Calculated properties

monoclinic AlAs₄Ga₃ in Pc, #7 / DFT (PBEsol) / calculated VBM–CBM gap: 0.66 eV [expt.: Ga0.75Al0.25As (alloy, F-43m): band gap 1.81 eV (film, 300 K, direct, reflectivity)]
orthorhombic Hg₂SSe in Amm2, #38 / rVV10 / density of states within about 0.2 eV of the Fermi energy: 0.396 states/eV per atom / mean magnitude of the group velocity on the Fermi surface: 5.465 10⁵ m/s
HfS₄V, 2D slab / PW91 / total magnetic moment per atom: 0.17 μB/atom
MnNiO2 in I41/amd / DFT (PBEsol) / density of states within about 0.2 eV of the Fermi energy: 0.631 states/eV per atom / spin polarization P close to the Fermi level: -2.58 % / maximum spin magnetic moment on a single atom: 4.082 μ_B
orthorhombic O₅TiW in Amm2, #38 / revPBE / density of states within about 0.2 eV of the Fermi energy: 0.078 states/eV per atom
hexagonal MnNiP in P6̄2m, #189 / DFT (PBE) / density of states within about 0.2 eV of the Fermi energy: 0.632 states/eV per atom / spin polarization P close to the Fermi level: -53.75 % / maximum spin magnetic moment on a single atom: 2.342 μ_B
ScYAl2N4 in P2/m / DFT (PBEsol) / minimum first-shell coordination distance d_min of N: 2.087 Å / distance from N to its farthest first-shell neighbor: 2.298 Å
rhombohedral BiLi₂NbO₆ in R3̄, #148, +1.5% [0001] uniaxial strain / DFT (PBEsol) / reciprocal of the direction-averaged inverse hole effective mass: 2.021 m_e / elastic strain energy: 1.075 meV/atom / uniaxial stress (+ tensile, − compressive): 2.261 GPa
rhombohedral Ga₂Hf₂InN₅ in R3̄m, #166 / DFT (PBE) / reciprocal of the direction-averaged inverse hole effective mass: 0.466 m_e
monoclinic GeSe₂Sn in Pm, #6 / DFT (PBEsol) / atomic volume: 24.6 Å³ per atom
ZrScAuGa in F-43m / PET-OMat-S (machine-learned potential) (remark: without LO-TO splitting) / maximum zone-center phonon frequency (no LO-TO splitting): 192 cm^-1
Mn2RuCoGe2 in P-6m2 / PET-OMat-S (machine-learned potential) / E_form: -0.15 eV per atom
LiBGeO4 in I-4, +1.2% biaxial strain in the (001) plane / DFT (PBEsol) / lowest zone-centre optic mode frequency (negative when imaginary): 229.6 cm^-1
tetragonal Ge₂SnV in P4̄m2, #115 / vdW-DF-cx / E_form: 0.57 eV per atom
hexagonal Fe₂InSb in P6̄m2, #187 / DFT (PBEsol) / cell parameter a: 5.239 Å / unit cell dimension c: 8.766 Å / ρ: 8.325 g/cm³ / mean distance to the closest neighbouring atom: 2.617 Å
rhombohedral HfO₃Zn in R3c, #161 / DFT (PBE) / effective mass of electrons: 0.40 m_e
rhombohedral Bi₂STe₂ in R3̄m, #166, +1.2% (0001) biaxial strain / PBE+D3(BJ) (remark: without LO-TO splitting) / maximum zone-center phonon frequency (no LO-TO splitting): 189 cm^-1
monoclinic MnScSe₃ in C2/m, #12 / rev-vdW-DF2 / atomic volume: 23.2 Å³ per atom
tetragonal N₂NbZr in P4/mmm, #123 / MACE-MPA-0 (machine-learned potential) / lowest zone-centre optic mode frequency (negative when imaginary): -27.17 cm^-1
trigonal Al₂In₂N₃Sb in P3m1, #156, -2% (0001) biaxial strain / r²SCAN+D3(BJ) / density of states within about 0.2 eV of the Fermi energy: 0.114 states/eV per atom / elastic strain energy: 12.69 meV/atom / avg. in-plane stress (+ = tension): -6.306 GPa
monoclinic Al₅Co₂IrMnPt in Pm, #6 / PET-OMat-S (machine-learned potential) / E_form: -0.67 eV per atom
trigonal Ge₄SiSn₃ in P3m1, #156, +3% [0001] uniaxial strain / revPBE / density of states within about 0.2 eV of the Fermi energy: 0.199 states/eV per atom
rhombohedral La₂Zn₁₇ in R3̄m, #166, +2.25% [11̄00] uniaxial strain / DFT (PBE) / density of states within about 0.4 eV of the Fermi energy: 0.280 states/eV per atom / elastic strain energy: 2.888 meV/atom / uniaxial stress (+ tensile, − compressive): 2.650 GPa
SrIn2P2 in P63/mmc, +3% uniaxial strain along [0001], other dimensions held / DFT (PBE) / reciprocal of the direction-averaged inverse hole effective mass: 0.094 m_e
Pb3Ti2SnO9 in Pm / DFT (PBEsol) / atomic volume: 12.9 Å³ per atom
tetragonal CoMnPd₆ in P4/mmm, #123 / DFT (PBEsol) / E_form: -0.06 eV per atom
trigonal CdMn₃Se₄ in P3̄m1, #164, pressurized to 1.5 GPa / DFT (PBE) / atomic volume: 20.1 Å³ per atom
orthorhombic BaF₆Te in Fdd2, #43, -1% [010] uniaxial strain / r2SCAN meta-GGA / effective mass of electrons: 3.56 m_e
FeMnLiNi in Pmmm / DFT (PBE) / E_form: 0.17 eV per atom
Cu2In3 in C2/m / DFT (PBEsol) / E_form: 0.14 eV per atom
cubic AlLaO₃, (001)-plane biaxial strain: +2.25%, cell clamped out of plane / HSE06 hybrid DFT / calculated VBM–CBM gap: 4.61 eV [expt.: unstrained AlLaO3 (perovskite, R-3c): band gap 5.6 eV]
Pd4GeSn in P-6m2, at 7.5 GPa / LAK / density of states within about 0.2 eV of the Fermi energy: 0.431 states/eV per atom